Calculated properties

Formula & Space group & Method & Remark & Result & lab value \\
\hline
Hg3AsF6 & #71 & r2SCAN, from the Fermi surface & - & mean plasma energy ħω_p 3.60 eV & - \\
AgBr & #65 & DFT-r2SCAN & - & static k value 24 & AgBr (bromirite, Fm-3m): static permittivity = 12.4 \\
La2O2BrCl & #99 & DFT-HSE06 & - & computed energy gap 5.5 eV & - \\
SbOI & #129 & r2SCAN, averaged at 300 K & - & ⟨mh*⟩ 0.80 m_e & - \\
Sc4NCl6 & #55 & r2SCAN+rVV10 & - & net magnetic moment μ 0.0 μB/atom & - \\
Cs2NiAs2 & #63 & r2SCAN+rVV10 with independent particles and HSE06's gap, where absorption reaches 1 per μm & by direct transitions alone, 0.20 eV above the indirect gap & absorption onset (α = 1 μm⁻¹) 1.78 eV & - \\
NaTlPtS2 & Cmc21 & DFT-PBE & - & static k value 24 & - \\
cubic double perovskite Sr2AlNbO6 & - & r2SCAN+rVV10 & - & atomic volume 12 Å3/atom & - \\
Ca2GaSeBr5 & #156 & r2SCAN+rVV10 & or more & effective electron mass mn* in the direction of largest mass 50 m_e; hole effective mass in the heaviest direction 50 m_e & - \\
ZrTcSb & #139 & anisotropic Eliashberg theory in r2SCAN & - & anisotropic Eliashberg Tc (r2SCAN) 4.0 K & - \\
KBiF6 & #148 & DFT-HSE06 & - & computed direct band gap 5.56 eV & - \\
LaTe3 & #63 & r2SCAN+rVV10 & - & atomic volume 32 Å3/atom & - \\
CaPtB & P-6m2 & r2SCAN, for the best-conducting or the mean polarisation & above a zero of ε1 at 3.93 eV that is too damped to count & lowest plasmon energy for the most conductive or the average polarisation 8.10 eV & - \\
CaMg6ZrB4 & #156 & DFT-PBEsol & - & atomic volume 17 Å3/atom & - \\
BaCdIn2Pb & #107 & DFT-r2SCAN & - & atomic volume 31 Å3/atom & - \\
Zn2SeBr2 & #119 & a calculation of effective masses (r2SCAN on HSE06+D3's structure, without spin-orbit coupling) & - & lowest hole effective mass in any crystal direction 0.79 m_e; hole effective mass in the heaviest direction 2.20 m_e; energy separation between the highest and second-highest valence bands at the VBM k-point 0.00 eV; minimum CB to CB+1 separation ΔE_min around the CBM 1.62 eV; minimum energy spacing between the highest and second-highest valence bands near the band edge 0.00 eV & - \\